Computed values

Within r2SCAN+rVV10 with HSE06 band edges, the Mo2GaC(0001)/CoCr2O4(111) interface (remark: this method failed a lab check: a barrier's change between two metals on one substrate) is found to have a φBn of 1.77 eV and a φBp of 2.08 eV. Au on InAlAs2(110) was studied in r2SCAN, where its interface energy per unit area equals 0.486 J m⁻².